Simulation summary

r²SCAN gives CaYMg in P4/nmm a nearest-neighbour bond length d(Y–Mg) of 3.30 Å and a nearest-neighbour bond length d(Ca–Mg) of 3.44 Å.

r²SCAN+U predicts that AgNiPuO6 in P-31c has a nearest-neighbour bond length d(Pu–O) of 2.00 Å, a nearest-neighbour bond length d(Ni–O) of 2.01 Å and a nearest-neighbour bond length d(Ag–O) of 2.20 Å.

r²SCAN predicts that Pd4Pt2Cu3 in C2/m has a nearest-neighbour bond length d(Pd–Cu) of 2.60 Å and a nearest-neighbour bond length d(Pt–Cu) of 2.63 Å.

r²SCAN predicts that Tm3Ni13B2 in P6/mmm has a nearest-neighbour bond length d(Ni–B) of 2.02 Å, a nearest-neighbour Ni–Ni distance of 2.40 Å, a nearest-neighbour bond length d(Tm–B) of 2.81 Å and a nearest-neighbour bond length d(Tm–Ni) of 2.81 Å.

r²SCAN predicts that Mg2Ag5Au5 in C2/m has a nearest-neighbour bond length d(Ag–Au) of 2.83 Å, a nearest-neighbour bond length d(Mg–Au) of 2.83 Å and a nearest-neighbour Ag–Ag distance of 2.87 Å.

r²SCAN+rVV10 predicts that Fr4Ag6S5 in P31m has a nearest-neighbour bond length d(Ag–S) of 2.36 Å and a nearest-neighbour bond length d(Fr–S) of 3.51 Å.

r²SCAN+rVV10 gives CsTlSeO4 in I-4 a nearest-neighbour bond length d(Se–O) of 1.65 Å, a nearest-neighbour bond length d(Tl–O) of 2.67 Å and a nearest-neighbour bond length d(Cs–O) of 2.99 Å.

r²SCAN predicts that MnGa5 in I4/mcm has a nearest-neighbour bond length d(Mn–Ga) of 2.44 Å.

r²SCAN predicts that Y3PdGa5 in P-62m has a nearest-neighbour Ga–Ga distance of 2.68 Å, a nearest-neighbour bond length d(Pd–Ga) of 2.71 Å and a nearest-neighbour bond length d(Y–Pd) of 2.88 Å.

r²SCAN gives Ti4V2Sn3C3 in C2/c a nearest-neighbour bond length d(V–C) of 2.07 Å, a nearest-neighbour bond length d(Ti–C) of 2.12 Å and a nearest-neighbour bond length d(Ti–Sn) of 2.92 Å.

r²SCAN+U predicts that Cu2Co(AsO4)2 in P-1 has a nearest-neighbour bond length d(As–O) of 1.66 Å, a nearest-neighbour bond length d(Cu–O) of 1.93 Å and a nearest-neighbour bond length d(Co–O) of 1.97 Å.

r²SCAN+rVV10 predicts that La4GePS2 in P2/m has a nearest-neighbour bond length d(La–P) of 2.99 Å, a nearest-neighbour bond length d(La–Ge) of 3.00 Å and a nearest-neighbour bond length d(La–S) of 3.01 Å.

r²SCAN gives YRhPtIn in F-43m a nearest-neighbour bond length d(Pt–In) of 2.89 Å, a nearest-neighbour bond length d(Rh–In) of 2.89 Å and a nearest-neighbour bond length d(Y–Rh) of 2.89 Å.

r²SCAN predicts that Ni2Al2Si in Pmmn has a nearest-neighbour bond length d(Ni–Si) of 2.33 Å and a nearest-neighbour bond length d(Ni–Al) of 2.34 Å.

r²SCAN gives CaEu2Al2Ge4 in C2/m a nearest-neighbour bond length d(Al–Ge) of 2.50 Å, a nearest-neighbour bond length d(Eu–Ge) of 3.00 Å and a nearest-neighbour bond length d(Ca–Ge) of 3.13 Å.

r²SCAN+rVV10 gives Ca2Bi3 in Immm a nearest-neighbour Bi–Bi distance of 3.22 Å and a nearest-neighbour bond length d(Ca–Bi) of 3.31 Å.